monoclinic Pb₃CdSnTe₅ (Cm, monoclinic); DFT-r2SCAN; average volume per atom 32.9 A^3/atom
CsHg (P-1); DFT-HSE06; average volume per atom 52.8 A^3/atom
monoclinic Cs₄Pb₄I₃Cl₉ (Pm, monoclinic); DFT-r2SCAN; average volume per atom 37.4 A^3/atom
BaSrAg2Sb2Se6 (Pm); MS1; average volume per atom 27.8 A^3/atom
YSc2S3 (P-3m1); MACE-MPA-0 (machine-learned potential); average volume per atom 18.8 A^3/atom
monoclinic KOsOBr₄ (C2/m, monoclinic); r2SCAN+D3(BJ); average volume per atom 25.6 A^3/atom
orthorhombic ZrTi₃Fe₂As₃ (Amm2, orthorhombic); DFT-PBEsol; average volume per atom 14.6 A^3/atom
tetragonal Zr₂CoNiSb₂ (I-42d, tetragonal); r2SCAN+rVV10; average volume per atom 18.6 A^3/atom
Sc4Pt3Sn (Pmm2); DFT-PBEsol; average volume per atom 19.2 A^3/atom
tetragonal SrAu₄ZnIn (I-4m2, tetragonal); DFT-PBEsol; average volume per atom 19.7 A^3/atom
orthorhombic Mg₂Ir₂Li₃Zn (C222, orthorhombic); PET-OMAD-S (machine-learned potential); average volume per atom 14.2 A^3/atom
Ni6Pd2Sn3Sb (Pmm2); PET-OMat-S (machine-learned potential); average volume per atom 16.5 A^3/atom
orthorhombic Cu₂₁SiGe₂ (Immm, orthorhombic); DFT-PBEsol; average volume per atom 11.6 A^3/atom
monoclinic Ni₂CuAg₅Al₂ (Pm, monoclinic); EAM (force field); average volume per atom 15.5 A^3/atom
monoclinic Cu₇Al₃ (C2/m, monoclinic); DFT-r2SCAN; average volume per atom 12.2 A^3/atom
Zr6FeSn2 (P-62m); DFT-r2SCAN; average volume per atom 21.4 A^3/atom
hexagonal Sc₂ZrO (P6₃/mmc, hexagonal); DFT-r2SCAN; average volume per atom 17.4 A^3/atom
YVSe4 (I41/a); vdW-DF; average volume per atom 27.1 A^3/atom
orthorhombic Ru₂Cu₇PtAl₄ (Amm2, orthorhombic); MACE-MPA-0 (machine-learned potential); average volume per atom 13.4 A^3/atom
rhombohedral Ta₂NiAl₃ (R-3m, rhombohedral); EAM (force field) (remark: doubtful: it relaxed to a cell whose proportions differ from the given one's by over 8%); average volume per atom 16.0 A^3/atom
orthorhombic Mn₃Re₃Cd₂Ge₄ (Cmmm, orthorhombic); DFT-HSE06; average volume per atom 18.0 A^3/atom
tetragonal HfTiB₄ (I-4m2, tetragonal); DFT-r2SCAN; average volume per atom 9.2 A^3/atom
cubic La₃Li₃Bi₄ (I-43d, cubic); DFT-PBEsol; average volume per atom 25.7 A^3/atom
cubic V₆RhNi (Pm-3, cubic); HSE12; average volume per atom 12.7 A^3/atom
Ni8InSn2 (Immm); PET-OMat-S (machine-learned potential); average volume per atom 13.8 A^3/atom
Ca2AgAu3Ge2S8 (P2); DFT-PBEsol; average volume per atom 22.4 A^3/atom
SrMg2Rh (Cmcm); r2SCAN+SOC; average volume per atom 24.5 A^3/atom
cubic LaCrCl₆ (Fm-3m, cubic); optPBE-vdW; average volume per atom 33.8 A^3/atom
cubic Fe₇InN₂ (Fm-3m, cubic); DFT-r2SCAN; average volume per atom 11.4 A^3/atom
Sc5Sb2P2Se (C2/m); PET-OMat-S (machine-learned potential); average volume per atom 21.8 A^3/atom
tetragonal Hf₃Pd₅ (P4/mmm, tetragonal); MACE-MPA-0 (machine-learned potential); average volume per atom 17.7 A^3/atom
SrZrSb2O8 (Cmmm); DFT-HSE06; average volume per atom 13.2 A^3/atom